Calculations on MnOsAl4 [P4/mmm, no. 123] with r2SCAN yield a formation energy of -0.41 eV per atom.

With r2SCAN, we obtain for PrNi2B2C [I4/mmm, no. 139] a formation energy of -0.47 eV per atom.

Calculations on NaSr2Y2AsS4 [C2/m, no. 12] with r2SCAN yield a formation energy of -2.14 eV per atom.

With r2SCAN, we obtain for Ca5MgZn8O2N8 [R-3m, no. 166] a formation energy of -0.94 eV per atom.

With vdW-DF3-opt2, we obtain for LiNdTe5Se [P2_1/m, no. 11] a formation energy of -0.72 eV per atom.

With r2SCAN, we obtain for FeCo2Si6 [I4/mmm] a formation energy of -0.29 eV per atom.

Calculations on Pt2HfO6 [Cmmm, no. 65] with r2SCAN yield a formation energy of -1.63 eV per atom.

Calculations on ScBe6C4 [R-3m] with r2SCAN yield a formation energy of -0.31 eV per atom.

Calculations on Na2B3C3 [P6_3/mcm, no. 193] with r2SCAN yield a formation energy of -0.06 eV per atom.

Calculations on Zn4Ge3Se10 [I-42d, no. 122] with r²SCAN+rVV10 yield a formation energy of -0.54 eV per atom.

With r2SCAN, we obtain for alpha-AlF3 [R-3c] a formation energy of -3.89 eV per atom. Experiment gives it a formation enthalpy of -1510.4 kJ/mol (hexagonal, 298 K).

With r2SCAN, we obtain for Y3Ni2B2N3 [I4/mmm, no. 139] a formation energy of -1.36 eV per atom.

Calculations on Fe3Co9Si4 [Pm-3m, no. 221] with r2SCAN yield a formation energy of -0.38 eV per atom.

Calculations on TiVO4 [P-421m] with r²SCAN+U yield a formation energy of -2.86 eV per atom.

Calculations on ZnTiO3 [P2_1/c, no. 14] with r²SCANh yield a formation energy of -2.65 eV per atom. In the lab, ZnTiO3 (R-3) shows a formation enthalpy of -309.1 kcal/mol (298 K).

Calculations on HgCdAs4 [F222, no. 22] with r²SCAN+rVV10 yield a formation energy of -0.04 eV per atom.